Simulation summary

crystal; case; functional; remark; result
amorphous SiO2 with 4.1 Si-CH3 per nm²; band of the symmetric Si-C stretch of CH3 bonded to Si (one mode per cell), cell area 1.5 nm²; PBEsol; one small patch, and a learned potential made the glass; avg. bond length (stretching bonds) 1.850 Å
β-Si3N4(0001) with 6.0 NH2/nm² and 6.0 NH/nm²; band of the Si-N stretch of NH bonded to Ru and Si (one mode per cell) at the reacting site after the step N-H* + RuCp2 → N-Ru(C5H5)* + CpH, cell area 1.5 nm²; HSE06-D3(BJ); the product may have lower forms; avg. bond length (stretching bonds) 1.696 Å
amorphous InGaZnO4 surface with 6.9 OH groups per nm²; band of the O-H stretch of hydrogen-bonded OH bonded to Ga and In (one mode per cell) at the reacting site after the step O-H* + O-MoO2Cl* → (O)2MoO2* + HCl (earlier: MoO2Cl2 binds at O-H and loses Cl as HCl), cell area 1.2 nm²; r2SCAN+rVV10; "one small patch, and a learned potential made the glass; the product may have lower forms"; "avg. bond length (stretching bonds) 0.981 Å; k_∥ (Cartesian, interatomic, along the bond) 41.6 eV/Å²; H···O hydrogen-bond length 1.92 Å"
Al(111) (clean); "band of the C-H stretch of CH bonded to Al and two C (mixed with the C-H stretch of CH bonded to two C; one mode per cell) at the reacting site after the step RuCp2 → Ru(C5H5)* + C5H5*, cell area 1.1 nm²"; r2SCAN+rVV10; the product may have lower forms; "avg. bond length (stretching bonds) 1.085 Å; k_∥ (Cartesian, interatomic, along the bond) 32.3 eV/Å²"
W(110) (clean); "band of the antisymmetric W-C stretch of C bonded to O and three W (mixed with the skeletal bend at C bonded to O and three W; the lower in wavenumber of 2 such; one mode per cell) at the reacting site after the step Mo(CO)6 → Mo(CO)5* + CO*, cell area 1.1 nm²"; PBEsol; the product may have lower forms; avg. bond length (stretching bonds) 2.318 Å
Ir(111) (clean); "band of the C-H stretch of CH3 bonded to N (the lower in wavenumber of 2 such; 2 modes per cell) at the reacting site before the step SiMe3* → SiMe2* + Me* (earlier: SiMe3(NMe2) dissociates at its bond to NMe2), cell area 1.0 nm²"; PBEsol; -; avg. bond length (stretching bonds) 1.122 Å
(2×1)-reconstructed Si(100) surface with each dimer atom capped by a single H; "band of the C-C stretch of CH bonded to two C (mixed with the bend of CH bonded to two C; the 3rd highest in wavenumber of 3 such; one mode per cell) at the reacting site after the step Si-H* + CoCp2 → Si-C5H5* + CoH(C5H5), cell area 1.2 nm²"; PBEsol; the product may have lower forms; avg. bond length (stretching bonds) 1.450 Å
hydroxylated m-ZrO2(-111) surface at a bridging OH coverage of 4.5 nm⁻²; band of the Hf-O stretch of O bonded to Hf and Zr (one mode per cell) at the reacting site before the step O-H* + O-HfCl3* → (O)2HfCl2* + HCl (earlier: HfCl4 binds at O-H and loses Cl as HCl), cell area 1.3 nm²; PBEsol; -; avg. bond length (stretching bonds) 1.896 Å
surface-hydroxylated α-Al2O3(0001) with bridge-bonded OH at an areal density of 15.3 nm⁻²; band of the O-H stretch of OH bonded to Hf (3 modes per cell) at the reacting site before the step O-H* + O-Hf(OH)3* → (O)2Hf(OH)2* + H2O (earlier: HfCl4 binds at O-H and loses Cl as HCl, then H2O replaces the grafted group's Cl with OH, releasing HCl (three times)), cell area 1.4 nm²; rev-vdW-DF2; -; avg. bond length (stretching bonds) 0.969 Å
bare Ge(100), with buckled dimers (p(2×2)); "band of the C-H stretch of CH3 bonded to N (the lower in wavenumber of 2 such; one mode per cell) at the reacting site after the step SiMe3(NMe2) → SiMe3* + NMe2*, 1.3 nm² cell"; PBEsol; the product may have lower forms; avg. bond length (stretching bonds) 1.117 Å
aminated monoclinic HfO2(001) with 3.8 bridging NH2 and 3.8 bridging OH per nm²; "band of the O-H stretch of hydrogen-bonded OH bonded to two Hf (the lower in wavenumber of 2 such; one mode per cell) at the reacting site after the step N-H* + HfCl4 → N-HfCl3* + HCl, cell area 1.1 nm²"; rev-vdW-DF2; the product may have lower forms; avg. bond length (stretching bonds) 1.027 Å
Rh(111) (clean); band of the antisymmetric C-H stretch of CH3 bonded to In (4 modes per cell) at the reacting site after the step InMe3 → InMe2* + Me*, cell area 1.0 nm²; rev-vdW-DF2; the product may have lower forms; avg. bond length (stretching bonds) 1.100 Å